Relaxed structures from a DFT study of the reaction O-InMe2* + O → O-InOMe* + Me (ligand's substitution by a radical; following O-H* + InMe3 → O-InMe2* + CH4; the grafted In is bonded to one O and one OH of the surface) on hydroxylated bixbyite In2O3(111), with 3.4 bridging OH per nm²

They can include metastable forms and reference structures, such as a clean host or a free molecule. Learned potentials proposed many of the starting structures, and made any amorphous part.

A slab (CH14In49O79, net moment 1 μB), relaxed in r2SCAN+rVV10 with the first 49 atoms held:
143
Lattice="14.3236 0 0 -7.1618 12.4046 0 0 0 27.5" pbc="T T F"
H 4.276 0.312 6.001
H 11.913 3.546 6
H 5.291 8.563 6
H 0.086 6.326 6.257
H -1.729 9.163 6.256
H 1.632 9.319 6.257
O 4.125 0.157 6.938
O 12.12 3.493 6.937
O 5.232 8.755 6.94
O -0.043 6.332 7.211
O 1.694 9.202 7.21
O -1.659 9.272 7.21
O 3.449 5.996 7.622
O -3.696 6.416 7.621
O 0.241 12.394 7.621
O 8.838 3.029 7.812
O 5.363 3.233 7.812
O 7.277 6.14 7.812
O 10.528 0.13 7.859
O 2.008 3.218 7.858
O 8.942 9.052 7.859
In -1.904 5.331 8.169
In 3.492 8.091 8.17
In -1.595 11.385 8.169
In 3.666 1.933 8.328
In 7.031 1.986 8.265
In 10.812 2.209 8.328
In 9.084 5.096 8.264
In 5.364 5.319 8.264
In 7 8.26 8.328
In -0.003 8.269 8.389
In 1.7 5.216 8.525
In -3.497 8.32 8.525
In 1.79 11.269 8.525
In 0.347 2.245 8.673
In -5.394 10.978 8.673
In 5.04 11.583 8.672
O 1.87 0.644 8.817
O 12.826 1.298 8.816
O 6.782 10.46 8.818
O -0.257 4.351 9.133
O 3.517 10.007 9.134
O -3.268 10.448 9.133
O 5.279 0.783 9.196
O 11.002 4.181 9.196
O 5.198 7.437 9.195
O -1.653 7.294 9.305
O 1.667 7.327 9.305
O -0.021 10.185 9.306
O 7.324 2.228 10.336
O 5.452 4.942 10.327
O 8.722 5.189 10.335
O 10.542 1.835 10.542
O 3.475 2.349 10.522
O 7.447 8.216 10.53
O 1.942 4.887 10.68
O -3.902 8.279 10.688
O 1.968 11.645 10.716
O 0.303 2.033 10.835
O -5.562 11.137 10.847
O 5.263 11.645 10.85
In 12.552 1.359 11.133
In 2.047 0.869 11.168
In 5.387 1.308 11.186
In 10.496 4.038 11.205
In 5.562 7.094 11.223
In 6.884 10.177 11.218
In 0.002 4.151 11.299
In -3.581 10.336 11.308
In 3.598 10.322 11.341
In 7.158 4.121 11.362
In 0.269 10.482 11.431
In 8.77 1.183 11.517
In 3.815 4.229 11.45
In 1.778 6.929 11.45
In 8.903 6.98 11.455
In -2.063 7.391 11.453
O -0.296 6.261 11.757
O 1.866 9.037 11.774
O -1.592 9.542 11.783
O -1.927 3.411 11.912
O 5.201 9.041 12.015
O -3.269 12.393 11.952
O 6.853 0.051 12.081
O 10.844 5.916 12.123
O 3.755 6.42 12.118
O 5.602 3.034 12.386
O 8.885 3.262 12.387
O 6.998 6.017 12.369
O 12.691 1.005 13.243
O 1.63 0.986 13.309
O 7.216 10.475 13.338
O 3.31 4.063 13.447
O 9.054 7.469 13.448
O 0.273 3.97 13.466
O -3.875 10.188 13.467
O 3.586 10.659 13.523
O 9.063 0.747 13.618
O 1.469 6.99 13.78
O -1.861 7.624 13.783
In -0.351 6.04 13.942
In 2.082 9.099 13.934
O 0.359 10.266 13.896
In -1.789 9.679 13.961
In -1.676 3.085 14.073
In -3.734 12.342 14.111
In 14.315 0.002 14.238
In 7.134 0.07 14.198
In 3.476 6.033 14.315
In 10.656 6.34 14.319
In 5.377 9.464 14.315
In 10.968 0.213 14.383
In 7.281 6.275 14.442
In 8.77 9.284 14.446
In 1.875 2.934 14.461
In 8.947 2.953 14.467
In 5.195 3.18 14.451
O 3.732 8.099 14.695
O -1.999 5.07 14.778
O -1.85 11.614 14.783
O 7.017 2.118 14.904
O 8.951 5.036 14.889
O 5.455 5.233 14.88
O 3.66 1.84 15.041
O 10.892 2.308 14.966
O 6.987 8.261 15.028
O 0.029 2.001 15.39
O -5.434 11.415 15.4
O 5.546 11.631 15.374
O 2.166 4.79 15.685
O -4.055 8.137 15.678
H -0.116 1.993 16.341
O 2.855 11.907 16.285
H -5.352 11.534 16.353
O 4.796 9.186 16.517
H 2.355 4.77 16.627
H -4.204 7.99 16.616
H 9.645 0.236 16.785
In 4.629 11.116 17.183
H 12.197 0.609 19.062
C 5.106 11.928 19.105
H 6.116 11.64 19.393
H 4.406 11.551 19.848

A slab (CH14In49O79, net moment 1 μB), relaxed in r2SCAN+rVV10 with the first 49 atoms held:
143
Lattice="14.3236 0 0 -7.1618 12.4046 0 0 0 27.5" pbc="T T F"
H 4.276 0.312 6.001
H 11.913 3.546 6
H 5.291 8.563 6
H 0.086 6.326 6.257
H -1.729 9.163 6.256
H 1.632 9.319 6.257
O 4.125 0.157 6.938
O 12.12 3.493 6.937
O 5.232 8.755 6.94
O -0.043 6.332 7.211
O 1.694 9.202 7.21
O -1.659 9.272 7.21
O 3.449 5.996 7.622
O -3.696 6.416 7.621
O 0.241 12.394 7.621
O 8.838 3.029 7.812
O 5.363 3.233 7.812
O 7.277 6.14 7.812
O 10.528 0.13 7.859
O 2.008 3.218 7.858
O 8.942 9.052 7.859
In -1.904 5.331 8.169
In 3.492 8.091 8.17
In -1.595 11.385 8.169
In 3.666 1.933 8.328
In 7.031 1.986 8.265
In 10.812 2.209 8.328
In 9.084 5.096 8.264
In 5.364 5.319 8.264
In 7 8.26 8.328
In -0.003 8.269 8.389
In 1.7 5.216 8.525
In -3.497 8.32 8.525
In 1.79 11.269 8.525
In 0.347 2.245 8.673
In -5.394 10.978 8.673
In 5.04 11.583 8.672
O 1.87 0.644 8.817
O 12.826 1.298 8.816
O 6.782 10.46 8.818
O -0.257 4.351 9.133
O 3.517 10.007 9.134
O -3.268 10.448 9.133
O 5.279 0.783 9.196
O 11.002 4.181 9.196
O 5.198 7.437 9.195
O -1.653 7.294 9.305
O 1.667 7.327 9.305
O -0.021 10.185 9.306
O 7.324 2.228 10.336
O 5.452 4.941 10.327
O 8.722 5.189 10.335
O 10.543 1.835 10.542
O 3.475 2.349 10.522
O 7.447 8.216 10.53
O 1.942 4.887 10.68
O -3.902 8.279 10.688
O 1.968 11.645 10.716
O 0.304 2.033 10.835
O -5.562 11.137 10.848
O 5.263 11.645 10.85
In 12.552 1.359 11.133
In 2.047 0.869 11.168
In 5.387 1.308 11.186
In 10.496 4.038 11.205
In 5.562 7.094 11.223
In 6.884 10.177 11.219
In 0.002 4.151 11.299
In -3.581 10.337 11.308
In 3.598 10.322 11.341
In 7.158 4.121 11.362
In 3.815 4.229 11.45
In 0.269 10.482 11.431
In 8.77 1.183 11.517
In 1.779 6.929 11.45
In 8.903 6.98 11.455
In -2.063 7.391 11.453
O -0.296 6.261 11.757
O 1.866 9.037 11.774
O -1.592 9.543 11.783
O -1.927 3.411 11.912
O 5.201 9.041 12.015
O -3.27 12.393 11.952
O 6.853 0.051 12.081
O 10.844 5.916 12.123
O 3.755 6.419 12.118
O 5.602 3.034 12.386
O 8.885 3.262 12.387
O 6.998 6.017 12.369
O 12.691 1.005 13.243
O 1.629 0.986 13.309
O 7.215 10.476 13.339
O 3.311 4.063 13.447
O 9.054 7.469 13.448
O 0.274 3.97 13.466
O -3.875 10.189 13.467
O 3.586 10.659 13.524
O 9.064 0.747 13.618
O 1.469 6.99 13.78
O -1.861 7.624 13.783
In -0.351 6.04 13.941
In 2.082 9.099 13.934
O 0.359 10.266 13.896
In -1.789 9.679 13.962
In -1.676 3.086 14.073
In -3.734 12.342 14.111
In 14.315 0.003 14.239
In 7.134 0.07 14.198
In 3.476 6.032 14.315
In 10.656 6.34 14.319
In 5.377 9.463 14.314
In 10.969 0.213 14.384
In 7.281 6.275 14.442
In 8.77 9.284 14.446
In 1.875 2.934 14.461
In 8.947 2.953 14.467
In 5.195 3.18 14.451
O 3.731 8.098 14.694
O -1.999 5.07 14.778
O -1.85 11.614 14.783
O 7.017 2.118 14.904
O 8.951 5.036 14.889
O 5.455 5.233 14.88
O 3.66 1.84 15.041
O 10.892 2.309 14.965
O 6.988 8.26 15.028
O 0.029 2.002 15.389
O -5.434 11.415 15.401
O 5.546 11.634 15.377
O 2.166 4.79 15.685
O -4.055 8.137 15.678
H -0.116 1.996 16.341
O 2.856 11.912 16.287
H -5.353 11.532 16.353
O 4.792 9.185 16.51
H 2.356 4.769 16.627
H -4.203 7.99 16.616
H 9.65 0.245 16.786
In 4.626 11.114 17.183
H 12.802 0.421 19.018
C 5.104 11.884 19.122
H 5.721 11.172 19.666
H 4.184 12.058 19.677

A slab (CH14In49O79, net moment 1 μB), relaxed in r2SCAN+rVV10 with the first 49 atoms held:
143
Lattice="14.3236 0 0 -7.1618 12.4046 0 0 0 27.5" pbc="T T F"
H 4.276 0.312 6.001
H 11.913 3.546 6
H 5.291 8.563 6
H 0.086 6.326 6.257
H -1.729 9.163 6.256
H 1.632 9.319 6.257
O 4.125 0.157 6.938
O 12.12 3.493 6.937
O 5.232 8.755 6.94
O -0.043 6.332 7.211
O 1.694 9.202 7.21
O -1.659 9.272 7.21
O 3.449 5.996 7.622
O -3.696 6.416 7.621
O 0.241 12.394 7.621
O 8.838 3.029 7.812
O 5.363 3.233 7.812
O 7.277 6.14 7.812
O 10.528 0.13 7.859
O 2.008 3.218 7.858
O 8.942 9.052 7.859
In -1.904 5.331 8.169
In 3.492 8.091 8.17
In -1.595 11.385 8.169
In 3.666 1.933 8.328
In 7.031 1.986 8.265
In 10.812 2.209 8.328
In 9.084 5.096 8.264
In 5.364 5.319 8.264
In 7 8.26 8.328
In -0.003 8.269 8.389
In 1.7 5.216 8.525
In -3.497 8.32 8.525
In 1.79 11.269 8.525
In 0.347 2.245 8.673
In -5.394 10.978 8.673
In 5.04 11.583 8.672
O 1.87 0.644 8.817
O 12.826 1.298 8.816
O 6.782 10.46 8.818
O -0.257 4.351 9.133
O 3.517 10.007 9.134
O -3.268 10.448 9.133
O 5.279 0.783 9.196
O 11.002 4.181 9.196
O 5.198 7.437 9.195
O -1.653 7.294 9.305
O 1.667 7.327 9.305
O -0.021 10.185 9.306
O 7.322 2.23 10.338
O 5.448 4.941 10.328
O 8.723 5.188 10.337
O 10.543 1.832 10.548
O 3.471 2.351 10.526
O 7.452 8.207 10.521
O 1.941 4.888 10.685
O -3.9 8.276 10.692
O 1.955 11.652 10.706
O 0.299 2.031 10.839
O -5.551 11.14 10.834
O 5.262 11.649 10.844
In 12.551 1.353 11.146
In 2.047 0.87 11.173
In 5.385 1.31 11.187
In 10.497 4.035 11.208
In 5.565 7.08 11.214
In 6.894 10.18 11.171
In 0.003 4.148 11.306
In -3.579 10.334 11.312
In 3.578 10.329 11.316
In 7.157 4.121 11.366
In 0.267 10.481 11.439
In 8.766 1.184 11.524
In 3.812 4.231 11.466
In 1.783 6.931 11.455
In 8.905 6.978 11.461
In -2.059 7.388 11.46
O -0.29 6.258 11.773
O 1.86 9.034 11.778
O -1.592 9.539 11.787
O -1.926 3.4 11.924
O 5.197 9.047 11.963
O -3.27 12.392 11.954
O 6.85 0.052 12.083
O 10.842 5.915 12.13
O 3.759 6.43 12.126
O 5.595 3.039 12.387
O 8.884 3.262 12.388
O 6.998 6.019 12.371
O 1.619 0.972 13.314
O 12.686 0.976 13.271
O 7.252 10.464 13.274
O 0.27 3.96 13.479
O 3.308 4.084 13.465
O 9.038 7.465 13.46
O -3.875 10.183 13.473
O 3.554 10.676 13.465
O 9.054 0.749 13.628
O 1.487 7.001 13.801
O -1.858 7.621 13.791
O 0.364 10.266 13.901
In -0.337 6.041 13.959
In 2.101 9.101 13.951
In -1.783 9.678 13.968
In -1.675 3.079 14.088
In -3.74 12.337 14.11
In 7.124 0.076 14.203
In 5.383 9.46 14.154
In 7.145 12.364 14.239
In 3.495 6.077 14.337
In 10.655 6.337 14.328
In 10.959 0.19 14.387
In 7.275 6.29 14.449
In 8.758 9.282 14.45
In 1.874 2.934 14.471
In 8.942 2.955 14.47
In 5.185 3.194 14.454
O 3.789 8.162 14.738
O -1.993 5.07 14.782
O -1.855 11.614 14.783
O 7.006 2.129 14.897
O 8.945 5.04 14.89
O 5.457 5.247 14.885
O 3.654 1.839 15.033
O 10.891 2.307 14.956
O 6.932 8.289 15.022
O 5.54 11.384 15.304
O 0.014 1.949 15.401
O -5.456 11.396 15.401
O 2.165 4.799 15.682
O -4.079 8.127 15.681
H -0.125 1.946 16.355
H -5.389 11.505 16.356
O 2.999 12.061 16.35
H 2.278 4.818 16.636
H -4.199 7.994 16.626
H 9.849 0.46 16.78
In 4.781 11.249 17.269
O 4.318 9.291 17.48
H 12.568 1.268 18.26
H 13.964 0.186 18.487
C 12.881 0.271 18.573
H 12.601 0.123 19.614
